Crystal, Symmetry, System, Functional, Result
TaGeSi, P3212, -, DFT (r2SCAN), lattice constant a 4.876 Å; lattice constant c 6.652 Å; density 10.24 g/cm³; mean distance to the nearest neighbour 2.613 Å
AlInO3, R3c, uniaxial strain ∥ [11-20]: -4.5%, DFT (LDA), lattice constant a 5.116 Å; lattice constant c 13.35 Å; density 6.464 g/cm³; mean distance to the nearest neighbour 1.894 Å; shortest distance from O to its first shell of neighbours 1.832 Å; longest distance from O to its first shell of neighbours 2.294 Å